Simulation summary

| Formula | System | Method | Remark | Result |
|---|---|---|---|---|
| CH2 on the (211) surface of rhodium precovered with 7.5 CH3 species per nm² | 1.07 nm² surface supercell | rev-vdW-DF2 | this method missed its lab check on clean surfaces; an adsorbed state may be short-lived | formation energy (reference species: CH4(g), H2(g)) 1.26 eV; change in E_ads with respect to the pristine surface (positive = less strongly bound) 0.74 eV |
| GaN | complex of a vacant Ga site and Ga-site In (Va(Ga)–In(Ga)), charge -1, spin 1, about Cs symmetry, nucleus: Ga with 4 N at 1.92 to 1.95 Å, 1.92 Å from the atom with the most spin, mean of 2 alike | DD-PBE0 on HSE06 geometries | the isotropic part lacks core polarization | A_iso(⁶⁹Ga) -48.6 MHz; Ga-69 dipolar hyperfine constant A_dip (A∥ = A_iso + 2A_dip) 0.45 MHz |
| bare monoclinic ZrO2(-111) | ordered monolayer of the phosphonic acid C11H25O4P (R-PO(OH)2 → RPO3H* + H*, R = 11-hydroxyundecyl, H* on a surface anion) | optB88-vdW on rev-vdW-DF2 geometries | not checked against measurements; a small difference, which magnifies errors; at one density or more, a proton has passed between the heads, so the equation gives their average form; at one density or more, protons moved, so the layer isn't quite the equation's product | reaction energy per additional molecule as coverage goes from 2.25 to 4.51 nm⁻² (negative if favourable) -3.4 eV |
| the reaction SiHCl3* → SiHCl2* + Cl* on Si-terminated C54-TiSi2(111) precovered with 13.2 F per nm² | 1.36 nm² cell | harmonic transition-state theory on optB88-vdW//rev-vdW-DF2 | the same calculation in rev-vdW-DF2 missed its lab check on clean surfaces' barriers; the surface itself rearranges; the layer rearranges into a lower form than its reference; counts from the reactant's rearranged layer; the search may have missed a lower arrangement of the layer; may include a further rebuilding of the surface; the layer is metastable; may be too fast, as any rise to the separated fragments isn't counted; further bonds break past the saddle | log10 of the forward rate coefficient in s⁻¹ at 200 °C -15.5; log10 of the forward rate coefficient in s⁻¹ at 300 °C -10.7; log10 of the forward rate coefficient in s⁻¹ at 400 °C -7.3 |
| amorphous ternary oxide containing indium and gallium in a mole ratio of 3 to 1 | Ga atom (bonded to 5 O at 1.84 to 2.25 Å), defect-free quenched configuration #8 | HSE06 on r2SCAN geometries | such values missed their lab check; a learned potential made the glass | C_Q (e²qQ/h) of ⁷¹Ga -22.1 MHz |
| the reaction Al(CH3)2Cl* → Al(CH3)2* + Cl* on Al/Cu-terminated θ-CuAl2(101) | - | harmonic transition-state theory on RPBE//rev-vdW-DF2 | - | log10 of the forward rate coefficient in s⁻¹ at 200 °C 12.7; log10 of the forward rate coefficient in s⁻¹ at 300 °C 12.8; log10 of the forward rate coefficient in s⁻¹ at 400 °C 12.9; log10 kb (s⁻¹ per site, unit coverages) at 300 °C 12.4; log10 of the fraction of gas-phase collisions with the surface that lead to reaction at 300 °C -0.6 |
| clean InAs(001)-β2(2×4) | neutral C atom on As's site, 2.96 nm² cell | RPBE//r2SCAN+rVV10 | r2SCAN+rVV10 missed its lab check; a carrier lies partly on the slab's underside; may include the trapping of the dopant's carrier | surface segregation energy from layer 7 to the outermost layer, negative if favored 0.06 eV; segregation energy from the seventh atomic layer to the third atomic layer (a fourfold site) (negative if favourable) -0.22 eV; segregation energy from the seventh atomic layer to the third atomic layer (a threefold site next to one anion) (negative if favourable) -0.02 eV; ΔE_seg(7→5), negative = favourable -0.06 eV |
| amorphous multicomponent oxide with In, Ga and Zn cations in a mole ratio of 2:1:2 | O atom (bonded to 2 Ga and 2 Zn; 3.99 Å from the defect) at interstitial H (charge -1; as H on metal; nearest metals Zn at 1.6 Å, In at 1.9 Å, Ga at 3.4 Å, Zn at 3.5 Å and Zn at 3.5 Å) | LAK on r2SCAN geometries | such values missed their lab check; a learned potential made the glass; usually not the lowest form at this charge; the sign means little, as η is near 1 | ¹⁷O quadrupolar coupling constant C_Q -3.00 MHz |